DFT results

At the HSE06+D3 level, K2MnAuF8 in C2/m shows a theoretical band-gap energy of 4.2 eV.
According to DFT-HSE06, Cu3PSSe3 in Pmn2_1, no. 31 has a theoretical band-gap energy of 1.4 eV.
According to DFT-HSE06, Ba2Nb3O10Rb in Cmcm, no. 63 has a theoretical band-gap energy of 2.8 eV.
At the DFT-HSE06 level, Cu2SiTe3 in Imm2, no. 44 shows a theoretical band-gap energy of 0.0 eV.
According to DFT-HSE06, MnSe2Zn in Pmc2_1, no. 26 has a theoretical band-gap energy of 2.9 eV.
At the r2SCAN+U level, CoO7PV in P2_1, no. 4 shows a theoretical band-gap energy of 1.2 eV.
At the DFT-HSE06 level, AlBiCdTe in R3m, no. 160 shows a theoretical band-gap energy of 0.6 eV.
At the DFT-PBE level, C15 Co2Ta (no spin) shows a theoretical band-gap energy of 0.0 eV.